DFT results

compound  case  method  remark  result
cluster of 5 Zn atoms on a 1L h-BN sheet  lowest flat-lying form  r2SCAN+rVV10  -  shortest Zn-Zn distance in the cluster 2.67 Å; nearest-neighbor distance to a surface B atom 3.42 Å; sum of the Bader charges of the cluster atoms 0.07 e; μ_spin(cluster), Hirshfeld 0.0 μB; E_adh, frozen free-cluster reference (positive = bound) 0.78 eV
a 5-atom Zn cluster on TiN(111), with a full layer of O in the places of the next N  lowest heaped or upright form  r2SCAN+rVV10  an idealized termination  shortest Zn-Zn distance in the cluster 2.39 Å; nearest-neighbor distance to a surface O atom 1.91 Å; sum of the Bader charges of the cluster atoms 2.69 e; μ_spin(cluster), Hirshfeld 0.0 μB; E_adh, frozen free-cluster reference (positive = bound) 3.95 eV
Zn3 adsorbed on clean wurtzite ZnO(10-10)  lowest heaped or upright form  r2SCAN+rVV10  -  shortest Zn-Zn distance in the cluster 2.51 Å; nearest-neighbor distance to a surface O atom 2.00 Å; sum of the Bader charges of the cluster atoms 0.64 e; μ_spin(cluster), Hirshfeld 0.0 μB; E_adh, frozen free-cluster reference (positive = bound) 2.65 eV
supported Zn_6 cluster on the θ-TaN(0001) surface with a complete NH layer in the next N positions  lowest heaped or upright form  PBEsol  an idealized termination  shortest Zn-Zn distance in the cluster 2.36 Å; nearest-neighbor distance to a surface N atom 2.01 Å; sum of the Bader charges of the cluster atoms 1.06 e; μ_spin(cluster), Hirshfeld 0.0 μB; E_adh, frozen free-cluster reference (positive = bound) 2.46 eV